Computed values

According to DFT (PBE), K₂Si₂O₅ (dipotassium disilicate) (I4₁/a) (remark: doubtful: it includes the strain energy of another functional's geometry) has an energy of formation of -2.53 eV per atom. When K2Si2O5 (monoclinic, Cc) is measured, the formation enthalpy is -2508.7 kJ/mol (298 K).
According to DFT (PBE), kesterite MgCu₂SnS₄ has an energy of formation of -0.62 eV per atom.
At the DFT (PBE) level, PbIn₂O₄ (Ama2) (remark: doubtful: it includes the strain energy of another functional's geometry) shows an energy of formation of -1.24 eV per atom.
At the r²SCAN+D3(BJ)-ATM level, cubic double perovskite Ba₂BiTaO₆ shows an energy of formation of -2.79 eV per atom.
At the SevenNet-l3i5 (machine-learned potential) level, MoRu (P6̄m2) shows an energy of formation of 0.04 eV per atom.
At the DFT (PBEsol) level, PdGe (palladium monogermanide) (P2₁3) shows an energy of formation of -0.40 eV per atom.
According to DFT (PBE), cubic tricobalt tetraoxide has an energy of formation of -1.05 eV per atom. Experimentally, it has a formation enthalpy of -210 kcal/mol, or -1.3 eV/atom (spinel, 298 K).
According to DFT (PBE), CaSrTi₂O₆ (Amm2) (remark: doubtful: it includes the strain energy of another functional's geometry) has an energy of formation of -3.10 eV per atom.
According to DFT (PBE), ordered AgCl₀.₈Br₀.₂ (I4/mmm) has an energy of formation of -0.50 eV per atom.
According to vdW-DF, WMoS3Se (P3m1) has an energy of formation of -0.85 eV per atom.
According to DFT (PBEsol), Co₂HfPt₂ (I4/mmm) has an energy of formation of -0.33 eV per atom.
According to rVV10, Cu₄As₂Se (P6̄m2) (remark: doubtful: it includes the strain energy of another functional's geometry) has an energy of formation of 0.25 eV per atom.
At the DFT (PBE) level, Cd2BiAsS6 (P-31m) (P-31m order with 33% unlike pairs) shows an energy of formation of -0.19 eV per atom.
According to r2SCAN meta-GGA, Sr₂TiRuO₆ (I4/m) has an energy of formation of -2.77 eV per atom.
At the PW91 level, MnRh2NiAl4 (Cmmm) (remark: doubtful: it includes the strain energy of another functional's geometry) shows an energy of formation of -0.75 eV per atom.
At the DFT (PBE) level, Lu₃C₂I (P3̄m1) shows an energy of formation of -0.70 eV per atom.
According to RPBE, Cu₃Mg₂CdP₄ (P4̄2m) has an energy of formation of -0.02 eV per atom.
According to DFT (PBEsol), LuTaS4 (P-4m2) has an energy of formation of -1.15 eV per atom.
At the DFT (PBEsol) level, CdZn₂SSe₂ (P3m1) shows an energy of formation of -0.66 eV per atom.
According to DFT (PBE), NdNiGe (Pnma) has an energy of formation of -0.70 eV per atom.
According to PET-OMat-S (machine-learned potential), KAgBr3 (R3c) has an energy of formation of -0.99 eV per atom.
At the DFT (PBEsol) level, HfCo2PdSi4 (Pm) (remark: doubtful: it includes the strain energy of another functional's geometry) shows an energy of formation of -0.49 eV per atom.
According to PET-OMat-S (machine-learned potential), La2Ru2I (P63/mmc) has an energy of formation of -0.64 eV per atom.
According to DFT (PBEsol), Ru₂Ni (Fm3̄m) has an energy of formation of 0.83 eV per atom.